Computed values

a-SiO2, one HF molecule, single-cell bottleneck in a ring containing 10 silicon and 10 oxygen atoms, center-to-nearest-atom distance 2.34 Å in the pristine glass, closest approach 1.68 Å between H and O
functional: r²SCAN on r²SCAN+rVV10 geometries
remark: not checked against measurements; a learned potential made the glass
E_TS − E_gas for permeation (TS: highest point of the easiest path through the glass, gas: free-gas reference state): 0.13 eV
migration energy E_m (deepest site to the peak of the lowest-barrier path across the glass): 0.48 eV